Computed values

Formula; System; Method; Remark; Thermochemical threshold energy at 0 K [eV]
gas-phase dissociative electron attachment e⁻ + Sn(NMe2)2 → Sn(NMe2) + NMe2⁻; -; CCSD(T)//ωB97X-D3(BJ); not checked against measurements; 2.11
the gas-phase dissociative ionization e⁻ + Me2S2 → SMe⁺ (rearranged) + SMe + 2 e⁻; parent molecule: dimethyl disulfide; CCSD(T)//ωB97X-D3(BJ); not checked against measurements; 10.57
gas-phase dissociative ionization e⁻ + NbO(OH)(OiPr)2 → NbO(OiPr)2 + OH⁺ + 2 e⁻; -; PBE0-D3(BJ)//ωB97X-D3(BJ); not checked against measurements; 17.96
gas-phase dissociative electron attachment e⁻ + Fe(CO)3(NCMe) → Fe(CO)2(NCMe)⁻ + CO; NCMe: acetonitrile; PBE0-D3(BJ)//ωB97X-D3(BJ); not checked against measurements; -0.21
gas-phase dissociative ionization e⁻ + VO(OEt)3 → V(OEt)3 + O⁺ + 2 e⁻; -; r2SCAN-D4//ωB97X-D3(BJ); not checked against measurements; 20.52
the gas-phase dissociative electron attachment e⁻ + AsMe2(SiMe3) → AsMe2 + SiMe3⁻; -; CCSD(T)//ωB97X-D3(BJ); not checked against measurements; 1.93
gas-phase dissociative electron attachment e⁻ + SeMePh → SePh⁻ + CH3; -; CCSD(T)//ωB97X-D3(BJ); not checked against measurements; 0.26
gas-phase dissociative ionization e⁻ + MoO2Cl(NMe2) → MoO2Cl⁺ + NMe2 + 2 e⁻; -; CCSD(T)//ωB97X-D3(BJ); "not checked against measurements; some of this molecule's thresholds have a large triples correction"; 13.06
the gas-phase dissociative ionization e⁻ + AsH2(NiPr2) → AsH2 + NiPr2⁺ (rearranged) + 2 e⁻; -; PBE0-D3(BJ)//ωB97X-D3(BJ); not checked against measurements; 6.73
the gas-phase dissociative ionization e⁻ + SeCl(OSiMe3) → SeCl⁺ + OSiMe3 + 2 e⁻; -; B2GP-PLYP-D3(BJ)//ωB97X-D3(BJ); not checked against measurements; 12.18
gas-phase dissociative ionization e⁻ + CoCp(CO)(NMe3) → CoCp(NMe3) + CO⁺ + 2 e⁻; -; B2GP-PLYP-D3(BJ)//ωB97X-D3(BJ); "not checked against measurements; the double hybrid and the other functionals disagree; a ground state's spin is unsure; spin-contaminated"; 14.58
formation of the Te(NiPr2)⁺/Cl⁻ ion pair in electron collisions with free TeCl(NiPr2) molecules; -; CCSD(T)//ωB97X-D3(BJ); "not checked against measurements; a ground state's spin is unsure"; 6.27
gas-phase dissociative ionization e⁻ + TeH(OtBu) → Te(OtBu) + H⁺ + 2 e⁻; -; PBE0-D3(BJ)//ωB97X-D3(BJ); not checked against measurements; 16.16
the gas-phase ion-pair formation e⁻ + IrCp(vtms) → Ir(vtms)⁺ (rearranged) + Cp⁻ + e⁻; vtms: vinyltrimethylsilane; r2SCAN-D4//ωB97X-D3(BJ); not checked against measurements; 8.15
gas-phase dissociative ionization e⁻ + LaEt2(OH) → LaEt(OH) + C2H5⁺ + 2 e⁻; -; CCSD(T)//ωB97X-D3(BJ); not checked against measurements; 10.61
gas-phase dissociative electron attachment e⁻ + W(CO)4(NCMe) → W(CO)3(NCMe)⁻ (rearranged) + CO; NCMe: acetonitrile; PBE0-D3(BJ)//ωB97X-D3(BJ); not checked against measurements; -0.14
the gas-phase dissociative electron attachment e⁻ + AsMe2(OiPr) → AsMe2⁻ + OiPr; -; B2GP-PLYP-D3(BJ)//ωB97X-D3(BJ); not checked against measurements; 2.57
gas-phase ion-pair formation e⁻ + TiPh(OMe)3 → TiPh(OMe)2⁺ (rearranged) + OCH3⁻ + e⁻; -; B2GP-PLYP-D3(BJ)//ωB97X-D3(BJ); not checked against measurements; 9.09
gas-phase dissociative electron ionization of the WOCl4–tetrahydrofuran adduct, e⁻ + WOCl4(thf) → WOCl3(thf)⁺ + Cl + 2 e⁻; thf: tetrahydrofuran; ωB97M-V//ωB97X-D3(BJ); not checked against measurements; 10.03
dissociation of an isolated SeH(NiPr2) molecule into Se(NiPr2) and H⁻ upon capture of a free electron; -; r2SCAN-D4//ωB97X-D3(BJ); not checked against measurements; 1.79
the gas-phase dissociative ionization e⁻ + TiF2(NMe2) → TiF2 + NMe2⁺ (rearranged) + 2 e⁻; -; ωB97M-V//ωB97X-D3(BJ); not checked against measurements; 9.34
gas-phase dissociative electron attachment e⁻ + Ga(OH)(Me-amd)2 → Ga(OH)(Me-amd) + Me-amd⁻; Me-amd: N,N'-dimethylacetamidinato; B2GP-PLYP-D3(BJ)//ωB97X-D3(BJ); not checked against measurements; 2.12
gas-phase dissociative ionization e⁻ + PdCl2(cod) → PdCl2⁺ + cod + 2 e⁻; cod: 1,5-cyclooctadiene; ωB97M-V//ωB97X-D3(BJ); not checked against measurements; 13.27
gas-phase dissociative ionization e⁻ + Mg(EtCp)(NH2) → Mg(EtCp) + NH2⁺ + 2 e⁻; -; CCSD(T)//ωB97X-D3(BJ); not checked against measurements; 14.73
gas-phase dissociative ionization e⁻ + Ti(NH2)2(NMe2)2 → Ti(NH2)2(NMe2) + NMe2⁺ (rearranged) + 2 e⁻; -; r2SCAN-D4//ωB97X-D3(BJ); not checked against measurements; 9.20
gas-phase dissociative ionization e⁻ + In(OH)(Me-amd)2 → In(OH)(Me-amd)⁺ + Me-amd + 2 e⁻; Me-amd: N,N'-dimethylacetamidinato; ωB97M-V//ωB97X-D3(BJ); not checked against measurements; 9.42
gas-phase dissociative ionization e⁻ + Cr(CO)4(NCMe) → Cr(CO)4⁺ + MeCN + 2 e⁻; NCMe: acetonitrile; PBE0-D3(BJ)//ωB97X-D3(BJ); "not checked against measurements; a ground state's spin is unsure"; 8.34
the gas-phase dissociative ionization e⁻ + Mg(NH2)(NHtBu) → Mg(NH2)⁺ + NHtBu + 2 e⁻; -; r2SCAN-D4//ωB97X-D3(BJ); not checked against measurements; 10.25
gas-phase dissociative ionization e⁻ + Mn(OH)(Me-amd) → Mn(Me-amd)⁺ + OH + 2 e⁻; Me-amd: N,N'-dimethylacetamidinato; r2SCAN-D4//ωB97X-D3(BJ); not checked against measurements; 10.32
gas-phase dissociative ionization e⁻ + Ru(NMe2)3 → Ru(NMe2)2 + NMe2⁺ (rearranged) + 2 e⁻; -; B2GP-PLYP-D3(BJ)//ωB97X-D3(BJ); not checked against measurements; 8.91
dissociation of an isolated TeCl(NiPr2) molecule into Te(NiPr2) and Cl⁻ upon capture of a free electron; -; ωB97M-V//ωB97X-D3(BJ); not checked against measurements; -0.84
gas-phase dissociative ionization e⁻ + VEtCl3 → VEtCl2⁺ + Cl + 2 e⁻; -; CCSD(T)//ωB97X-D3(BJ); "not checked against measurements; some of this molecule's thresholds have a large triples correction"; 11.49